BeMo/a-ZrO2 / r2SCAN with HSE06 band edges (remark: a learned potential made the glass; doubtful) / hole Schottky barrier: 4.02 eV
IrNb/a-SiO2 / r2SCAN with HSE06 band edges (remark: a learned potential made the glass; doubtful) / hole Schottky barrier: 5.243 eV
Mn3Ta/a-Al2O3 / r2SCAN with HSE06 band edges (remark: a learned potential made the glass; doubtful) / hole Schottky barrier: 4.521 eV
Hf3Sc/a-Al2O3 / r2SCAN with HSE06 band edges (remark: a learned potential made the glass; doubtful) / hole Schottky barrier: 4.68 eV
Ti3W/a-ZrO2 / r2SCAN with HSE06 band edges (remark: a learned potential made the glass; doubtful) / hole Schottky barrier: 4.131 eV
crystalline Ru3Mo/a-HfO2 / r2SCAN with HSE06 band edges (remark: a learned potential made the glass; doubtful) / hole Schottky barrier: 3.613 eV
largely disordered Y3Ru/a-HfO2 / r2SCAN with HSE06 band edges (remark: a learned potential made the glass; doubtful) / hole Schottky barrier: 4.69 eV
crystalline HfTi/a-ZrO2, with 4.5 O/nm² at the interface / r2SCAN with HSE06 band edges (remark: a learned potential made the glass; doubtful) / hole Schottky barrier: 4.40 eV
La3Nb/a-ZrO2 / r2SCAN with HSE06 band edges (remark: a learned potential made the glass; doubtful) / hole Schottky barrier: 4.292 eV
crystalline Hf3TaN4/a-Al2O3, with 2 O/nm² at the interface / r2SCAN with HSE06 band edges (remark: a learned potential made the glass; doubtful) / hole Schottky barrier: 4.452 eV
Fm-3m Pb(111) on Pbca PdSe2(001) / r2SCAN+rVV10 with HSE06 band edges (remark: this method failed a lab check: a barrier's change between two metals on one substrate) / hole Schottky barrier: 0.44 eV
largely disordered Hf3Ir/a-HfSiO4, with 7 O/nm² at the interface / r2SCAN with HSE06 band edges (remark: a learned potential made the glass; doubtful) / hole Schottky barrier: 5.105 eV
NiSc/a-HfSiO4 / r2SCAN with HSE06 band edges (remark: a learned potential made the glass; doubtful) / hole Schottky barrier: 5.031 eV
Mo3Rh/a-ZrO2 / r2SCAN with HSE06 band edges (remark: a learned potential made the glass; doubtful) / hole Schottky barrier: 3.711 eV
crystalline Mo3NbN4/a-HfO2, with 7 O/nm² at the interface / r2SCAN with HSE06 band edges (remark: a learned potential made the glass; doubtful) / hole Schottky barrier: 2.676 eV
cubic Rh(100) on top of cubic Bi12GeO20(100) / r2SCAN+rVV10 with HSE06 band edges (remark: this method failed a lab check: a barrier's change between two metals on one substrate) / hole Schottky barrier: 2.29 eV
crystalline MoN/a-HfO2 / r2SCAN with HSE06 band edges (remark: a learned potential made the glass; doubtful) / hole Schottky barrier: 4.062 eV
Pd3Os/a-HfO2 / r2SCAN with HSE06 band edges (remark: a learned potential made the glass; doubtful) / hole Schottky barrier: 3.088 eV
crystalline RuTc/a-Al2O3, with 2 O/nm² at the interface / r2SCAN with HSE06 band edges (remark: a learned potential made the glass; doubtful) / hole Schottky barrier: 3.776 eV
a-Al0.8Nb0.2O1.7/4H-SiC heterojunction / r2SCAN with hybrid band edges (remark: a learned potential made the glass) / valence band offset ΔE_v (positive if lower in Al0.8Nb0.2O1.7): 2.939 eV
a-Be0.6Ta0.4O1.6/4H-SiC heterojunction / r2SCAN with hybrid band edges (remark: a learned potential made the glass) / valence band offset ΔE_v (positive if lower in Be0.6Ta0.4O1.6): 2.689 eV
crystalline WN/a-ZrO2, with 7 O/nm² at the interface / r2SCAN with HSE06 band edges (remark: a learned potential made the glass; doubtful) / hole Schottky barrier: 2.943 eV
crystalline AlCr on amorphous ZrO2 with 4.5 O/nm² between them / r2SCAN with HSE06 band edges (remark: a learned potential made the glass; doubtful) / hole Schottky barrier: 4.114 eV
amorphous La0.6Y0.4O0.91N0.39 on GaN / r2SCAN with hybrid band edges (remark: a learned potential made the glass) / valence band offset ΔE_v (positive if lower in La0.6Y0.4O0.91N0.39): -0.727 eV